Relaxed structures from a DFT study of O3 adsorbed on Ir(111) precovered with 7.8 CO per nm²

They can include metastable forms and reference structures, such as a clean host or a free molecule. Learned potentials proposed many of the starting structures, and made any amorphous part.

A slab (C8Ir96O11), relaxed in rev-vdW-DF2 with the first 64 atoms held:
115
Lattice="10.9144 0 0 -5.4572 9.4522 0 0 0 27.5" pbc="T T F"
Ir 1.364 0.788 6
Ir 4.093 0.788 6
Ir 6.822 0.788 6
Ir 9.55 0.788 6
Ir 0 3.151 6
Ir 2.729 3.151 6
Ir 5.457 3.151 6
Ir 8.186 3.151 6
Ir -1.364 5.514 6
Ir 1.364 5.514 6
Ir 4.093 5.514 6
Ir 6.822 5.514 6
Ir -2.729 7.877 6
Ir 0 7.877 6
Ir 2.729 7.877 6
Ir 5.457 7.877 6
Ir 0 0 8.228
Ir 2.729 0 8.228
Ir 5.457 0 8.228
Ir 8.186 0 8.228
Ir -1.364 2.363 8.228
Ir 1.364 2.363 8.228
Ir 4.093 2.363 8.228
Ir 6.822 2.363 8.228
Ir -2.729 4.726 8.228
Ir 0 4.726 8.228
Ir 2.729 4.726 8.228
Ir 5.457 4.726 8.228
Ir -4.093 7.089 8.228
Ir -1.364 7.089 8.228
Ir 1.364 7.089 8.228
Ir 4.093 7.089 8.228
Ir 0 1.575 10.456
Ir 2.729 1.575 10.456
Ir 5.457 1.575 10.456
Ir 8.186 1.575 10.456
Ir -1.364 3.938 10.456
Ir 1.364 3.938 10.456
Ir 4.093 3.938 10.456
Ir 6.822 3.938 10.456
Ir -2.729 6.301 10.456
Ir 0 6.301 10.456
Ir 2.729 6.301 10.456
Ir 5.457 6.301 10.456
Ir -4.093 8.665 10.456
Ir -1.364 8.665 10.456
Ir 1.364 8.665 10.456
Ir 4.093 8.665 10.456
Ir 1.364 0.788 12.684
Ir 4.093 0.788 12.684
Ir 6.822 0.788 12.684
Ir 9.55 0.788 12.684
Ir 0 3.151 12.684
Ir 2.729 3.151 12.684
Ir 5.457 3.151 12.684
Ir 8.186 3.151 12.684
Ir -1.364 5.514 12.684
Ir 1.364 5.514 12.684
Ir 4.093 5.514 12.684
Ir 6.822 5.514 12.684
Ir -2.729 7.877 12.684
Ir 0 7.877 12.684
Ir 2.729 7.877 12.684
Ir 5.457 7.877 12.684
Ir 2.72 0.004 14.898
Ir 5.459 0.017 14.899
Ir 1.375 2.335 14.918
Ir 6.813 2.347 14.921
Ir 9.547 2.342 14.885
Ir 4.099 2.408 14.904
Ir 0.008 4.717 14.856
Ir 2.766 4.727 14.921
Ir 5.458 4.731 14.95
Ir 8.166 4.728 14.895
Ir -1.373 7.081 14.856
Ir 1.383 7.104 14.892
Ir 6.823 7.08 14.94
Ir -5.449 9.448 14.948
Ir 2.732 9.433 14.916
Ir 4.095 7.1 14.956
Ir 8.202 1.567 17.042
Ir -1.33 3.929 17.027
Ir 1.328 3.949 17.022
Ir 0.003 6.27 17.01
Ir -1.349 8.604 16.99
Ir 2.78 1.55 17.107
Ir 5.441 1.527 17.12
Ir 4.078 3.956 17.154
Ir 5.483 6.305 17.226
Ir 0.016 1.638 17.322
Ir 6.878 3.873 17.252
Ir -2.655 6.271 17.292
Ir 2.677 6.289 17.263
Ir -4.036 8.673 17.273
Ir 1.317 8.662 17.295
Ir 4.082 8.694 17.261
O 3.996 3.941 18.927
O 4.793 1.43 19
O 3.395 1.486 18.996
C 0.048 2.007 19.134
C 6.975 3.561 19.084
C 2.44 6.084 19.097
C -2.271 6.193 19.101
C 5.504 6.213 19.084
C 1.027 8.697 19.125
C -3.857 8.777 19.115
C 4.003 8.837 19.104
O 7.059 3.34 20.212
O 2.26 5.979 20.231
O -2.013 6.136 20.226
O 5.537 6.176 20.236
O 0.079 2.263 20.26
O 0.829 8.702 20.261
O -3.75 8.84 20.262
O 3.949 8.928 20.255

A slab (C8Ir96O11), relaxed in rev-vdW-DF2 with the first 64 atoms held:
115
Lattice="10.9144 0 0 -5.4572 9.4522 0 0 0 27.5" pbc="T T F"
Ir 1.364 0.788 6
Ir 4.093 0.788 6
Ir 6.822 0.788 6
Ir 9.55 0.788 6
Ir 0 3.151 6
Ir 2.729 3.151 6
Ir 5.457 3.151 6
Ir 8.186 3.151 6
Ir -1.364 5.514 6
Ir 1.364 5.514 6
Ir 4.093 5.514 6
Ir 6.822 5.514 6
Ir -2.729 7.877 6
Ir 0 7.877 6
Ir 2.729 7.877 6
Ir 5.457 7.877 6
Ir 0 0 8.228
Ir 2.729 0 8.228
Ir 5.457 0 8.228
Ir 8.186 0 8.228
Ir -1.364 2.363 8.228
Ir 1.364 2.363 8.228
Ir 4.093 2.363 8.228
Ir 6.822 2.363 8.228
Ir -2.729 4.726 8.228
Ir 0 4.726 8.228
Ir 2.729 4.726 8.228
Ir 5.457 4.726 8.228
Ir -4.093 7.089 8.228
Ir -1.364 7.089 8.228
Ir 1.364 7.089 8.228
Ir 4.093 7.089 8.228
Ir 0 1.575 10.456
Ir 2.729 1.575 10.456
Ir 5.457 1.575 10.456
Ir 8.186 1.575 10.456
Ir -1.364 3.938 10.456
Ir 1.364 3.938 10.456
Ir 4.093 3.938 10.456
Ir 6.822 3.938 10.456
Ir -2.729 6.301 10.456
Ir 0 6.301 10.456
Ir 2.729 6.301 10.456
Ir 5.457 6.301 10.456
Ir -4.093 8.665 10.456
Ir -1.364 8.665 10.456
Ir 1.364 8.665 10.456
Ir 4.093 8.665 10.456
Ir 1.364 0.788 12.684
Ir 4.093 0.788 12.684
Ir 6.822 0.788 12.684
Ir 9.55 0.788 12.684
Ir 0 3.151 12.684
Ir 2.729 3.151 12.684
Ir 5.457 3.151 12.684
Ir 8.186 3.151 12.684
Ir -1.364 5.514 12.684
Ir 1.364 5.514 12.684
Ir 4.093 5.514 12.684
Ir 6.822 5.514 12.684
Ir -2.729 7.877 12.684
Ir 0 7.877 12.684
Ir 2.729 7.877 12.684
Ir 5.457 7.877 12.684
Ir 2.717 0.015 14.936
Ir 1.365 2.364 14.925
Ir 4.112 2.354 14.895
Ir 6.821 2.351 14.907
Ir 9.553 2.353 14.879
Ir -0.01 4.723 14.865
Ir 2.756 4.715 14.903
Ir 5.47 4.717 14.949
Ir 8.165 4.734 14.898
Ir -1.386 7.11 14.902
Ir 1.385 7.085 14.873
Ir 4.119 7.096 14.907
Ir -5.453 9.447 14.944
Ir 0.007 9.44 14.864
Ir 2.74 9.439 14.903
Ir 6.821 7.086 14.958
Ir 8.185 1.556 17.035
Ir -1.372 3.935 17.021
Ir 0.003 6.312 17.01
Ir 2.746 6.287 17.029
Ir 5.496 1.475 17.127
Ir 2.687 1.661 17.096
Ir 4.055 3.909 17.129
Ir -1.319 8.688 17.128
Ir 1.312 4.025 17.24
Ir 1.424 8.586 17.215
Ir -0.037 1.624 17.28
Ir 6.83 3.858 17.261
Ir -2.668 6.29 17.268
Ir 5.458 6.266 17.268
Ir -4.049 8.682 17.269
Ir 4.104 8.661 17.284
O 4.718 0.415 18.605
O 3.055 2.147 19.019
O 3.853 3.283 19.018
C -0.163 1.854 19.114
C 6.953 3.494 19.079
C 1.306 4.417 19.058
C 5.343 6.053 19.104
C -2.327 6.174 19.087
C 1.204 8.356 19.058
C 4.054 8.674 19.128
C -3.819 8.806 19.104
O 7.04 3.243 20.203
O 1.292 4.704 20.175
O 5.285 5.894 20.246
O -2.102 6.095 20.218
O 1.081 8.165 20.187
O -3.657 8.898 20.242
O -0.248 2.023 20.252
O 4.034 8.689 20.283

A slab (C8Ir96O11), relaxed in rev-vdW-DF2 with the first 64 atoms held:
115
Lattice="10.9144 0 0 -5.4572 9.4522 0 0 0 27.5" pbc="T T F"
Ir 1.364 0.788 6
Ir 4.093 0.788 6
Ir 6.822 0.788 6
Ir 9.55 0.788 6
Ir 0 3.151 6
Ir 2.729 3.151 6
Ir 5.457 3.151 6
Ir 8.186 3.151 6
Ir -1.364 5.514 6
Ir 1.364 5.514 6
Ir 4.093 5.514 6
Ir 6.822 5.514 6
Ir -2.729 7.877 6
Ir 0 7.877 6
Ir 2.729 7.877 6
Ir 5.457 7.877 6
Ir 0 0 8.228
Ir 2.729 0 8.228
Ir 5.457 0 8.228
Ir 8.186 0 8.228
Ir -1.364 2.363 8.228
Ir 1.364 2.363 8.228
Ir 4.093 2.363 8.228
Ir 6.822 2.363 8.228
Ir -2.729 4.726 8.228
Ir 0 4.726 8.228
Ir 2.729 4.726 8.228
Ir 5.457 4.726 8.228
Ir -4.093 7.089 8.228
Ir -1.364 7.089 8.228
Ir 1.364 7.089 8.228
Ir 4.093 7.089 8.228
Ir 0 1.575 10.456
Ir 2.729 1.575 10.456
Ir 5.457 1.575 10.456
Ir 8.186 1.575 10.456
Ir -1.364 3.938 10.456
Ir 1.364 3.938 10.456
Ir 4.093 3.938 10.456
Ir 6.822 3.938 10.456
Ir -2.729 6.301 10.456
Ir 0 6.301 10.456
Ir 2.729 6.301 10.456
Ir 5.457 6.301 10.456
Ir -4.093 8.665 10.456
Ir -1.364 8.665 10.456
Ir 1.364 8.665 10.456
Ir 4.093 8.665 10.456
Ir 1.364 0.788 12.684
Ir 4.093 0.788 12.684
Ir 6.822 0.788 12.684
Ir 9.55 0.788 12.684
Ir 0 3.151 12.684
Ir 2.729 3.151 12.684
Ir 5.457 3.151 12.684
Ir 8.186 3.151 12.684
Ir -1.364 5.514 12.684
Ir 1.364 5.514 12.684
Ir 4.093 5.514 12.684
Ir 6.822 5.514 12.684
Ir -2.729 7.877 12.684
Ir 0 7.877 12.684
Ir 2.729 7.877 12.684
Ir 5.457 7.877 12.684
Ir 8.21 0.005 14.898
Ir 1.354 2.356 14.894
Ir 4.088 2.361 14.879
Ir 6.836 2.364 14.88
Ir -2.728 4.726 14.886
Ir -0.014 4.722 14.903
Ir 2.751 4.733 14.913
Ir 5.452 4.723 14.902
Ir -4.095 7.096 14.908
Ir -1.368 7.097 14.905
Ir 1.382 7.075 14.927
Ir 4.119 7.087 14.931
Ir -2.73 9.439 14.9
Ir 0.007 9.439 14.878
Ir 5.458 9.447 14.944
Ir 9.552 2.351 14.955
Ir 2.745 1.568 17.027
Ir 5.459 1.567 17.019
Ir 1.372 3.929 17.038
Ir 6.82 3.922 17.033
Ir -2.715 6.297 17.038
Ir 1.374 8.68 17.026
Ir 0.029 6.287 17.099
Ir 2.72 6.263 17.11
Ir 4.071 8.649 17.248
Ir 0.037 1.601 17.284
Ir 8.132 1.581 17.297
Ir 4.091 3.871 17.269
Ir -1.383 3.974 17.265
Ir 5.491 6.252 17.26
Ir -4.046 8.654 17.265
Ir -1.304 8.671 17.283
C 7.756 1.608 19.11
C 0.194 1.808 19.116
C 3.966 3.566 19.094
C -1.603 4.227 19.093
C 5.647 6.02 19.093
O 2.558 6.194 19.103
O 0.252 6.262 19.099
C -3.898 8.633 19.108
C 3.959 8.601 19.098
C -0.98 8.836 19.101
O 1.37 5.456 19.457
O 7.5 1.641 20.236
O 3.874 3.332 20.221
O -1.795 4.363 20.222
O 5.761 5.854 20.229
O -0.752 8.97 20.224
O 0.285 1.958 20.258
O -3.807 8.625 20.259
O 3.916 8.588 20.25

A slab (C8Ir96O11), relaxed in rev-vdW-DF2 with the first 64 atoms held:
115
Lattice="10.9144 0 0 -5.4572 9.4522 0 0 0 27.5" pbc="T T F"
Ir 1.364 0.788 6
Ir 4.093 0.788 6
Ir 6.822 0.788 6
Ir 9.55 0.788 6
Ir 0 3.151 6
Ir 2.729 3.151 6
Ir 5.457 3.151 6
Ir 8.186 3.151 6
Ir -1.364 5.514 6
Ir 1.364 5.514 6
Ir 4.093 5.514 6
Ir 6.822 5.514 6
Ir -2.729 7.877 6
Ir 0 7.877 6
Ir 2.729 7.877 6
Ir 5.457 7.877 6
Ir 0 0 8.228
Ir 2.729 0 8.228
Ir 5.457 0 8.228
Ir 8.186 0 8.228
Ir -1.364 2.363 8.228
Ir 1.364 2.363 8.228
Ir 4.093 2.363 8.228
Ir 6.822 2.363 8.228
Ir -2.729 4.726 8.228
Ir 0 4.726 8.228
Ir 2.729 4.726 8.228
Ir 5.457 4.726 8.228
Ir -4.093 7.089 8.228
Ir -1.364 7.089 8.228
Ir 1.364 7.089 8.228
Ir 4.093 7.089 8.228
Ir 0 1.575 10.456
Ir 2.729 1.575 10.456
Ir 5.457 1.575 10.456
Ir 8.186 1.575 10.456
Ir -1.364 3.938 10.456
Ir 1.364 3.938 10.456
Ir 4.093 3.938 10.456
Ir 6.822 3.938 10.456
Ir -2.729 6.301 10.456
Ir 0 6.301 10.456
Ir 2.729 6.301 10.456
Ir 5.457 6.301 10.456
Ir -4.093 8.665 10.456
Ir -1.364 8.665 10.456
Ir 1.364 8.665 10.456
Ir 4.093 8.665 10.456
Ir 1.364 0.788 12.684
Ir 4.093 0.788 12.684
Ir 6.822 0.788 12.684
Ir 9.55 0.788 12.684
Ir 0 3.151 12.684
Ir 2.729 3.151 12.684
Ir 5.457 3.151 12.684
Ir 8.186 3.151 12.684
Ir -1.364 5.514 12.684
Ir 1.364 5.514 12.684
Ir 4.093 5.514 12.684
Ir 6.822 5.514 12.684
Ir -2.729 7.877 12.684
Ir 0 7.877 12.684
Ir 2.729 7.877 12.684
Ir 5.457 7.877 12.684
Ir 2.726 0.012 14.897
Ir 5.466 0.004 14.894
Ir -1.352 2.348 14.907
Ir 6.819 2.334 14.907
Ir 1.37 2.352 14.923
Ir 4.091 2.399 14.894
Ir -0.003 4.715 14.918
Ir 2.741 4.73 14.928
Ir 5.433 4.729 14.912
Ir 8.187 4.72 14.866
Ir -1.354 7.079 14.855
Ir 1.371 7.091 14.932
Ir 6.812 7.094 14.888
Ir -5.443 9.443 14.949
Ir 2.744 9.433 14.911
Ir 4.098 7.099 14.956
Ir 8.175 1.579 17.048
Ir 1.352 3.936 17.048
Ir 6.84 3.908 17.023
Ir -2.716 6.284 17.013
Ir -1.35 8.612 16.991
Ir 2.79 1.543 17.108
Ir 5.453 1.558 17.127
Ir 4.1 3.953 17.136
Ir 2.711 6.293 17.247
Ir 0.039 1.605 17.29
Ir -1.414 3.923 17.295
Ir -0.038 6.287 17.272
Ir 5.521 6.271 17.25
Ir -4.011 8.642 17.285
Ir 1.346 8.697 17.288
Ir 4.11 8.687 17.252
O 4.019 3.933 18.914
O 4.803 1.449 19.005
O 3.404 1.469 18.994
C 0.314 1.812 19.109
C -1.818 3.836 19.101
C 5.744 6.024 19.083
C 2.653 6.154 19.102
C -0.315 6.375 19.101
C -3.647 8.566 19.103
C 4.194 8.76 19.1
C 1.264 8.918 19.125
O 0.524 1.959 20.235
O -2.096 3.767 20.22
O 5.908 5.877 20.215
O -0.515 6.44 20.236
O -3.401 8.506 20.228
O 2.592 6.116 20.252
O 4.274 8.791 20.252
O 1.224 9.057 20.269

A slab (C8Ir96O11), relaxed in rev-vdW-DF2 with the first 64 atoms held:
115
Lattice="10.9144 0 0 -5.4572 9.4522 0 0 0 27.5" pbc="T T F"
Ir 1.364 0.788 6
Ir 4.093 0.788 6
Ir 6.822 0.788 6
Ir 9.55 0.788 6
Ir 0 3.151 6
Ir 2.729 3.151 6
Ir 5.457 3.151 6
Ir 8.186 3.151 6
Ir -1.364 5.514 6
Ir 1.364 5.514 6
Ir 4.093 5.514 6
Ir 6.822 5.514 6
Ir -2.729 7.877 6
Ir 0 7.877 6
Ir 2.729 7.877 6
Ir 5.457 7.877 6
Ir 0 0 8.228
Ir 2.729 0 8.228
Ir 5.457 0 8.228
Ir 8.186 0 8.228
Ir -1.364 2.363 8.228
Ir 1.364 2.363 8.228
Ir 4.093 2.363 8.228
Ir 6.822 2.363 8.228
Ir -2.729 4.726 8.228
Ir 0 4.726 8.228
Ir 2.729 4.726 8.228
Ir 5.457 4.726 8.228
Ir -4.093 7.089 8.228
Ir -1.364 7.089 8.228
Ir 1.364 7.089 8.228
Ir 4.093 7.089 8.228
Ir 0 1.575 10.456
Ir 2.729 1.575 10.456
Ir 5.457 1.575 10.456
Ir 8.186 1.575 10.456
Ir -1.364 3.938 10.456
Ir 1.364 3.938 10.456
Ir 4.093 3.938 10.456
Ir 6.822 3.938 10.456
Ir -2.729 6.301 10.456
Ir 0 6.301 10.456
Ir 2.729 6.301 10.456
Ir 5.457 6.301 10.456
Ir -4.093 8.665 10.456
Ir -1.364 8.665 10.456
Ir 1.364 8.665 10.456
Ir 4.093 8.665 10.456
Ir 1.364 0.788 12.684
Ir 4.093 0.788 12.684
Ir 6.822 0.788 12.684
Ir 9.55 0.788 12.684
Ir 0 3.151 12.684
Ir 2.729 3.151 12.684
Ir 5.457 3.151 12.684
Ir 8.186 3.151 12.684
Ir -1.364 5.514 12.684
Ir 1.364 5.514 12.684
Ir 4.093 5.514 12.684
Ir 6.822 5.514 12.684
Ir -2.729 7.877 12.684
Ir 0 7.877 12.684
Ir 2.729 7.877 12.684
Ir 5.457 7.877 12.684
Ir 0 0.001 14.91
Ir 2.744 0.017 14.895
Ir 5.451 0.006 14.912
Ir -1.348 2.371 14.907
Ir 1.363 2.372 14.947
Ir 6.815 2.351 14.876
Ir 0.006 4.705 14.927
Ir 5.45 4.714 14.889
Ir 8.188 4.711 14.871
Ir -4.088 7.098 14.872
Ir -1.351 7.092 14.869
Ir 1.383 7.072 14.868
Ir 4.11 7.055 14.914
Ir 2.751 9.423 14.908
Ir 4.087 2.361 14.95
Ir 2.744 4.728 14.961
Ir 8.18 1.552 17.025
Ir 6.842 3.914 17.018
Ir -2.692 6.292 17.009
Ir -0.054 6.297 17.036
Ir -4.075 8.659 17.027
Ir 1.364 8.671 17.074
Ir 4.1 8.663 17.116
Ir 5.57 6.289 17.194
Ir -0.026 1.55 17.296
Ir 2.724 1.562 17.267
Ir 5.517 1.567 17.29
Ir -1.418 3.947 17.293
Ir 1.358 3.967 17.253
Ir 4.137 3.963 17.259
Ir 2.797 6.374 17.345
Ir -1.402 8.632 17.262
O 1.131 7.127 18.39
C 6.036 6.431 18.999
C -0.243 1.4 19.126
C 2.71 1.473 19.112
C 5.861 1.463 19.107
C 4.282 4.04 19.105
C -1.76 4.085 19.108
C 1.288 4.203 19.092
C -1.414 8.293 19.085
O 3.92 8.268 19.051
O 3.425 6.968 19.188
O 6.359 6.521 20.103
O 6.089 1.382 20.236
O -1.999 4.188 20.233
O 1.231 4.371 20.232
O -1.412 8.048 20.213
O -0.403 1.311 20.265
O 2.708 1.425 20.266
O 4.381 4.09 20.254

A slab (C8Ir96O11), relaxed in rev-vdW-DF2 with the first 64 atoms held:
115
Lattice="10.9144 0 0 -5.4572 9.4522 0 0 0 30" pbc="T T F"
Ir 1.364 0.788 6
Ir 4.093 0.788 6
Ir 6.822 0.788 6
Ir 9.55 0.788 6
Ir 0 3.151 6
Ir 2.729 3.151 6
Ir 5.457 3.151 6
Ir 8.186 3.151 6
Ir -1.364 5.514 6
Ir 1.364 5.514 6
Ir 4.093 5.514 6
Ir 6.822 5.514 6
Ir -2.729 7.877 6
Ir 0 7.877 6
Ir 2.729 7.877 6
Ir 5.457 7.877 6
Ir 0 0 8.228
Ir 2.729 0 8.228
Ir 5.457 0 8.228
Ir 8.186 0 8.228
Ir -1.364 2.363 8.228
Ir 1.364 2.363 8.228
Ir 4.093 2.363 8.228
Ir 6.822 2.363 8.228
Ir -2.729 4.726 8.228
Ir 0 4.726 8.228
Ir 2.729 4.726 8.228
Ir 5.457 4.726 8.228
Ir -4.093 7.089 8.228
Ir -1.364 7.089 8.228
Ir 1.364 7.089 8.228
Ir 4.093 7.089 8.228
Ir 0 1.575 10.456
Ir 2.729 1.575 10.456
Ir 5.457 1.575 10.456
Ir 8.186 1.575 10.456
Ir -1.364 3.938 10.456
Ir 1.364 3.938 10.456
Ir 4.093 3.938 10.456
Ir 6.822 3.938 10.456
Ir -2.729 6.301 10.456
Ir 0 6.301 10.456
Ir 2.729 6.301 10.456
Ir 5.457 6.301 10.456
Ir -4.093 8.665 10.456
Ir -1.364 8.665 10.456
Ir 1.364 8.665 10.456
Ir 4.093 8.665 10.456
Ir 1.364 0.788 12.684
Ir 4.093 0.788 12.684
Ir 6.822 0.788 12.684
Ir 9.55 0.788 12.684
Ir 0 3.151 12.684
Ir 2.729 3.151 12.684
Ir 5.457 3.151 12.684
Ir 8.186 3.151 12.684
Ir -1.364 5.514 12.684
Ir 1.364 5.514 12.684
Ir 4.093 5.514 12.684
Ir 6.822 5.514 12.684
Ir -2.729 7.877 12.684
Ir 0 7.877 12.684
Ir 2.729 7.877 12.684
Ir 5.457 7.877 12.684
Ir 0.013 0.001 14.887
Ir 8.19 0.006 14.884
Ir 4.093 2.349 14.89
Ir 1.369 2.35 14.887
Ir 6.838 2.368 14.909
Ir 9.542 2.364 14.912
Ir -0.017 4.722 14.894
Ir 2.732 4.733 14.888
Ir 5.481 4.724 14.892
Ir -4.073 7.093 14.914
Ir -1.376 7.091 14.915
Ir 1.365 7.079 14.893
Ir 4.096 7.077 14.895
Ir -0.006 9.447 14.889
Ir 8.191 4.709 14.956
Ir -2.724 9.441 14.969
Ir 0.012 1.568 17.042
Ir 5.466 1.568 17.033
Ir 1.384 3.949 17.03
Ir 4.094 3.945 17.03
Ir 0.035 6.29 17.044
Ir 5.444 6.295 17.043
Ir 1.388 8.65 17.032
Ir 4.09 8.646 17.03
Ir -2.719 6.297 17.237
Ir 8.195 1.519 17.279
Ir 2.739 1.621 17.289
Ir -1.3 3.916 17.286
Ir 6.772 3.923 17.3
Ir 2.739 6.295 17.311
Ir -4.136 8.676 17.293
Ir -1.297 8.669 17.296
C 8.17 1.207 19.104
C 2.775 1.921 19.117
C -0.997 3.818 19.11
C 6.468 3.822 19.121
C -2.717 6.283 19.089
C -4.436 8.746 19.118
C -0.975 8.736 19.116
C 2.743 6.288 19.156
O 8.142 0.992 20.238
O -0.8 3.748 20.247
O -2.715 6.27 20.244
O 2.812 2.113 20.254
O 6.266 3.745 20.256
O 2.748 6.284 20.311
O -4.623 8.809 20.256
O -0.765 8.799 20.251
O 10.088 1.098 22.634
O 1.155 1.943 23.023
O 0.106 1.366 23.467

A slab (C8Ir96O11), relaxed in rev-vdW-DF2 with the first 64 atoms held:
115
Lattice="10.9144 0 0 -5.4572 9.4522 0 0 0 30" pbc="T T F"
Ir 1.364 0.788 6
Ir 4.093 0.788 6
Ir 6.822 0.788 6
Ir 9.55 0.788 6
Ir 0 3.151 6
Ir 2.729 3.151 6
Ir 5.457 3.151 6
Ir 8.186 3.151 6
Ir -1.364 5.514 6
Ir 1.364 5.514 6
Ir 4.093 5.514 6
Ir 6.822 5.514 6
Ir -2.729 7.877 6
Ir 0 7.877 6
Ir 2.729 7.877 6
Ir 5.457 7.877 6
Ir 0 0 8.228
Ir 2.729 0 8.228
Ir 5.457 0 8.228
Ir 8.186 0 8.228
Ir -1.364 2.363 8.228
Ir 1.364 2.363 8.228
Ir 4.093 2.363 8.228
Ir 6.822 2.363 8.228
Ir -2.729 4.726 8.228
Ir 0 4.726 8.228
Ir 2.729 4.726 8.228
Ir 5.457 4.726 8.228
Ir -4.093 7.089 8.228
Ir -1.364 7.089 8.228
Ir 1.364 7.089 8.228
Ir 4.093 7.089 8.228
Ir 0 1.575 10.456
Ir 2.729 1.575 10.456
Ir 5.457 1.575 10.456
Ir 8.186 1.575 10.456
Ir -1.364 3.938 10.456
Ir 1.364 3.938 10.456
Ir 4.093 3.938 10.456
Ir 6.822 3.938 10.456
Ir -2.729 6.301 10.456
Ir 0 6.301 10.456
Ir 2.729 6.301 10.456
Ir 5.457 6.301 10.456
Ir -4.093 8.665 10.456
Ir -1.364 8.665 10.456
Ir 1.364 8.665 10.456
Ir 4.093 8.665 10.456
Ir 1.364 0.788 12.684
Ir 4.093 0.788 12.684
Ir 6.822 0.788 12.684
Ir 9.55 0.788 12.684
Ir 0 3.151 12.684
Ir 2.729 3.151 12.684
Ir 5.457 3.151 12.684
Ir 8.186 3.151 12.684
Ir -1.364 5.514 12.684
Ir 1.364 5.514 12.684
Ir 4.093 5.514 12.684
Ir 6.822 5.514 12.684
Ir -2.729 7.877 12.684
Ir 0 7.877 12.684
Ir 2.729 7.877 12.684
Ir 5.457 7.877 12.684
Ir 0.013 0.001 14.886
Ir 8.19 0.007 14.884
Ir 4.093 2.349 14.891
Ir 1.37 2.35 14.888
Ir 6.839 2.367 14.91
Ir 9.542 2.364 14.911
Ir -0.017 4.722 14.895
Ir 2.732 4.734 14.89
Ir 5.481 4.724 14.893
Ir -4.073 7.092 14.914
Ir -1.376 7.091 14.915
Ir 1.365 7.079 14.892
Ir 4.097 7.077 14.893
Ir -0.006 9.447 14.888
Ir 8.19 4.709 14.955
Ir -2.724 9.44 14.969
Ir 0.012 1.568 17.042
Ir 5.466 1.568 17.035
Ir 1.385 3.949 17.032
Ir 4.093 3.945 17.033
Ir 0.035 6.289 17.045
Ir 5.444 6.294 17.044
Ir 4.09 8.646 17.028
Ir 1.388 8.651 17.031
Ir -2.72 6.297 17.238
Ir 8.195 1.518 17.281
Ir 2.739 1.62 17.288
Ir -1.3 3.917 17.283
Ir 6.772 3.922 17.299
Ir 2.739 6.296 17.307
Ir -4.136 8.675 17.29
Ir -1.297 8.668 17.295
C 8.198 1.207 19.106
C 2.774 1.882 19.121
C -1.023 3.82 19.11
C 6.477 3.819 19.122
C -2.721 6.288 19.089
C -4.45 8.744 19.113
C -0.965 8.722 19.115
C 2.742 6.344 19.151
O 8.2 0.994 20.242
O -2.72 6.28 20.245
O -4.651 8.81 20.249
O -0.747 8.773 20.249
O 2.809 2.035 20.264
O -0.851 3.747 20.25
O 6.284 3.738 20.259
O 2.744 6.392 20.305
O 1.74 4.16 22.157
O 0.972 5.053 22.658
O 1.516 6.038 23.259

A slab (C8Ir96O8), relaxed in rev-vdW-DF2 with the first 64 atoms held:
112
Lattice="10.9144 0 0 -5.4572 9.4522 0 0 0 27.5" pbc="T T F"
Ir 1.364 0.788 6
Ir 4.093 0.788 6
Ir 6.822 0.788 6
Ir 9.55 0.788 6
Ir 0 3.151 6
Ir 2.729 3.151 6
Ir 5.457 3.151 6
Ir 8.186 3.151 6
Ir -1.364 5.514 6
Ir 1.364 5.514 6
Ir 4.093 5.514 6
Ir 6.822 5.514 6
Ir -2.729 7.877 6
Ir 0 7.877 6
Ir 2.729 7.877 6
Ir 5.457 7.877 6
Ir 0 0 8.228
Ir 2.729 0 8.228
Ir 5.457 0 8.228
Ir 8.186 0 8.228
Ir -1.364 2.363 8.228
Ir 1.364 2.363 8.228
Ir 4.093 2.363 8.228
Ir 6.822 2.363 8.228
Ir -2.729 4.726 8.228
Ir 0 4.726 8.228
Ir 2.729 4.726 8.228
Ir 5.457 4.726 8.228
Ir -4.093 7.089 8.228
Ir -1.364 7.089 8.228
Ir 1.364 7.089 8.228
Ir 4.093 7.089 8.228
Ir 0 1.575 10.456
Ir 2.729 1.575 10.456
Ir 5.457 1.575 10.456
Ir 8.186 1.575 10.456
Ir -1.364 3.938 10.456
Ir 1.364 3.938 10.456
Ir 4.093 3.938 10.456
Ir 6.822 3.938 10.456
Ir -2.729 6.301 10.456
Ir 0 6.301 10.456
Ir 2.729 6.301 10.456
Ir 5.457 6.301 10.456
Ir -4.093 8.665 10.456
Ir -1.364 8.665 10.456
Ir 1.364 8.665 10.456
Ir 4.093 8.665 10.456
Ir 1.364 0.788 12.684
Ir 4.093 0.788 12.684
Ir 6.822 0.788 12.684
Ir 9.55 0.788 12.684
Ir 0 3.151 12.684
Ir 2.729 3.151 12.684
Ir 5.457 3.151 12.684
Ir 8.186 3.151 12.684
Ir -1.364 5.514 12.684
Ir 1.364 5.514 12.684
Ir 4.093 5.514 12.684
Ir 6.822 5.514 12.684
Ir -2.729 7.877 12.684
Ir 0 7.877 12.684
Ir 2.729 7.877 12.684
Ir 5.457 7.877 12.684
Ir 8.208 0.014 14.904
Ir 1.352 2.341 14.891
Ir 4.088 2.36 14.889
Ir 6.835 2.362 14.886
Ir -2.729 4.725 14.89
Ir -0.012 4.709 14.89
Ir 2.746 4.719 14.899
Ir 5.453 4.719 14.908
Ir -1.373 7.104 14.89
Ir 1.382 7.087 14.88
Ir 4.124 7.089 14.919
Ir 6.816 7.096 14.911
Ir -2.73 9.439 14.911
Ir 0.002 9.448 14.883
Ir 9.551 2.355 14.961
Ir 5.451 9.446 14.954
Ir 2.748 1.573 17.039
Ir 5.454 1.57 17.03
Ir 6.824 3.921 17.04
Ir 1.376 3.953 17.041
Ir -2.701 6.301 17.035
Ir 0.04 6.297 17.036
Ir 1.376 8.635 17.03
Ir 2.705 6.285 17.053
Ir 0.038 1.602 17.272
Ir 8.133 1.584 17.286
Ir 4.069 3.897 17.29
Ir -1.359 3.995 17.288
Ir 5.483 6.255 17.257
Ir 4.065 8.632 17.268
Ir -4.045 8.656 17.269
Ir -1.293 8.65 17.303
C 7.824 1.666 19.108
C 0.15 1.778 19.11
C 3.896 3.626 19.111
C -1.42 4.363 19.101
C 5.67 6.009 19.083
C 3.862 8.488 19.101
C -3.91 8.642 19.111
C -0.95 8.664 19.119
O 7.624 1.74 20.244
O 3.766 3.431 20.243
O -1.468 4.609 20.23
O 5.799 5.837 20.218
O 3.74 8.392 20.246
O -0.702 8.671 20.247
O 0.205 1.9 20.258
O -3.827 8.637 20.263
